orthorhombic YTi2Ge (No. 63); GGA-PBE; enthalpy of formation -0.6 eV/atom